Q: What does MACE-MPA-0 (machine-learned potential) give for AlInO3 (space group P63/mmc)?
A: The E_form is -2.43 eV atom⁻¹.

Task: estimate the revTPSS result for wurtz-stannite MgCu2SiSe4.
Answer: electron effective mass m* 0.15 m_e